Simulation summary

[PBE0-D3(BJ)//ωB97X-D3(BJ)] gas-phase dissociative ionization e⁻ + Al2Me6 → AlMe3⁺ + AlMe3 + 2 e⁻ (remark: not checked against measurements): minimum energy thermochemically required for the reaction at 0 K = 9.70 eV
[transition-state theory on r2SCAN+rVV10 (no better than guessing on published processes)] pristine TiN(100) compared to amorphous Si3N4 bearing NH2 (4.3 nm⁻²) and NH (4.3 nm⁻²), initial uptake of bis(ethylcyclopentadienyl)ruthenium after the inhibitor 1,2,4-triazole (100 Pa; a full layer wherever it stays), precursor partial pressure 10 Pa (remark: this method missed its lab check on sticking probabilities; first steps on ideal surfaces, not a film's selectivity; one patch of a glass that a learned potential made; the slab has a lower form; this approach missed its lab check on selectivity; uptake on Si3N4 is rough; uptake on TiN(100) may be too low): log10 of the uptake rate on TiN(100) over that on Si3N4 at 150 °C = -12.8, log10 of the uptake rate on TiN(100) over that on Si3N4 at 250 °C = -10.2, log10 of the uptake rate on TiN(100) over that on Si3N4 at 350 °C = -8.5
[ωB97M-V//ωB97X-D3(BJ)] gas-phase dissociation MeNHNH2⁺ → CH3NNH2⁺ + H, parent molecule: methylhydrazine (remark: not checked against measurements): reaction energy for dissociation at 0 K = 2.80 eV
[r2SCAN+rVV10//rev-vdW-DF2] CN-covered Ru(10-11), lateral cell area: 0.93 nm²: average formation energy per adsorbate at a coverage of 1.1 nm⁻², relative to gas-phase CH4, NH3 and H2 = 1.23 eV, average formation energy per adsorbate at a coverage of 2.2 nm⁻², relative to gas-phase CH4, NH3 and H2 = 1.23 eV, average formation energy per adsorbate at a coverage of 3.2 nm⁻², relative to gas-phase CH4, NH3 and H2 = 1.28 eV, average formation energy per adsorbate at a coverage of 4.3 nm⁻², relative to gas-phase CH4, NH3 and H2 = 1.39 eV, average formation energy per adsorbate at a coverage of 5.4 nm⁻², relative to gas-phase CH4, NH3 and H2 = 1.58 eV, average formation energy per adsorbate at a coverage of 7.6 nm⁻², relative to gas-phase CH4, NH3 and H2 = 1.84 eV
[ωB97X-D3(BJ)] gaseous PF2Br⁻, doublet, anion of: bromodifluorophosphine: Hirshfeld charge on P = 0.11 e, lowest Hirshfeld (stockholder) charge at any one fluorine centre = -0.25 e, most positive Hirshfeld charge on a single F atom = -0.18 e, Hirshfeld charge on Br = -0.69 e, Hirshfeld atomic spin population of phosphorus = 0.81, lowest Hirshfeld spin population on a single F atom = 0.07
[PBEsol + Boltzmann transport] (111) surface of L1_2 Al3Zr with one H adatom per cell, surface cell area 116 Å² (remark: the same calculation in r2SCAN missed its lab check on pure metals; a wider cell would probably scatter more): diffusivity of surface scattering, 1 - p (0 if perfectly specular) = 0.544, (ρ − ρ_bulk)·d per surface of a thick film = 9.38 μΩ cm nm, effective diffuse-scattering area per defect = 3.5 Å², Δ(ρt) relative to the clean surface, per defect per nm² = 0.61 μΩ cm nm
[HSE06-D3(BJ) on r2SCAN+rVV10 geometries] single Si atom on freestanding pristine 1L h-BN (remark: barely checked against measurements): E(host) + E(free atom) − E(host + atom) at the lowest-energy site = 0.78 eV
[RPBE] Si DB (back bonds: 2 Ge, 1 O) near the HfO2/SiO2/Si0.75Ge0.25(001) interface (Si0.75Ge0.25 pseudomorphic to Si), 0.4 Å into the Si0.75Ge0.25 from interface 4, the lower (001) face of Si0.75Ge0.25 against SiO2, total charge 0, reaction: Si-F + H2O → Si-OH + HF (remark: one path at one site in one model; not checked against measurements): initial-state energy relative to the isolated neutral passivated site and gas-phase H2O = -0.77 eV, E(TS) w.r.t. isolated passivated site (q = 0) + gas-phase H2O = 1.63 eV, energy of the final configuration relative to an isolated uncharged passivated centre and one H2O molecule in vacuum = 1.20 eV
[binary-encounter-Bethe (BEB) theory on Hartree-Fock orbitals with an ωB97M-V threshold] gaseous Si(SiCl3), name: (trichlorosilyl)silicon (remark: not checked against measurements): electron-impact TICS at 50 eV = 15.1 Å², electron-impact TICS at 70 eV = 15.4 Å², electron-impact TICS at 100 eV = 14.5 Å², electron-impact TICS at 200 eV = 10.9 Å², electron-impact TICS at 500 eV = 6.15 Å², electron-impact TICS at 1000 eV = 3.66 Å²
[r2SCAN] a-In–Ga–Zn–O with cation ratio In:Ga:Zn = 1:3:6, O atom (bonded to 2 Ga and 1 Zn at 1.83 to 1.96 Å), non-defective cell, melt-quench realization 1 (remark: such values missed their lab check; a learned potential made the glass): ¹⁷O quadrupolar coupling constant C_Q = 6.14 MHz, asymmetry parameter of the nuclear quadrupole interaction = 0.21
[r2SCAN ΔSCF] amorphous In-Ga-Zn oxide (In:Ga:Zn = 1:1:2), O atom (neighbours Ga at 1.82 Å (which has 4 O), Zn at 1.90 Å (5 O), Zn at 2.03 Å (4 O), Zn at 2.22 Å (5 O)), defect-free, quenched sample 4 (remark: not checked against measurements; a learned potential made the glass): ΔE_B(O 1s) with respect to the pristine-film O average = -0.49 eV
[rev-vdW-DF2 with spin-orbit coupling] 5-layer stack of BN in Ab Ba Ac Cb Bc stacking, stacking notation starts at the bottom, capitals mark anions (remark: not checked against measurements): conduction band edge at M with respect to the vacuum level above the slab = -1.747 eV, proportion of the conduction-band-edge state localised in layer 1 from the bottom = 1 %, proportion of the conduction-band-edge state localised in layer 2 from the bottom = 6 %, proportion of the conduction-band-edge state localised in layer 3 from the bottom = 21 %, proportion of the conduction-band-edge state localised in layer 4 from the bottom = 46 %, proportion of the conduction-band-edge state localised in layer 5 from the bottom = 26 %
[RPBE//r2SCAN+rVV10] Si0.5Ge0.5(100)-(2×1), with one Cl on each dimer atom, after replacing 6.5 Cl per nm² by F, removal of one surface atom as SiF3(g), 1.23 nm² cell (remark: not checked against measurements; a rebuilt layer, which a real surface needn't reach; an upper bound; one random arrangement of the alloy): removal energy at the easiest site found, with any ligands taken from the surface = 2.45 eV
[G₀W₀@r2SCAN + r2SCAN relaxation energies] HfSiO4 (I41/amd), P on Hf's site (remark: the host's gap may be too narrow; not converged with the cell's size; not checked against measurements): charge-state transition level (1-/1+) referenced to the VBM = 2.99 eV, charge-state transition level (3-/2-) referenced to the VBM = 6.67 eV
[r2SCAN on PBEsol geometries] ZrN (Fm-3m), randomly distributed H_N substitutional defects, N-site fraction 24%, overall site fraction 12.0/100: electronic density of states at the Fermi energy, N(E_F) = 0.32 states/(eV atom)
[PBEsol] hexagonal close-packed Ti, silver on a lattice site (remark: this method missed its lab check): lowest principal elastic dipole moment (positive sign: defect expands the lattice) = -1.0 eV, intermediate principal elastic dipole component (sign convention: positive = expansive) = -1.0 eV, largest principal value of the elastic dipole tensor (positive for lattice expansion) = 0.7 eV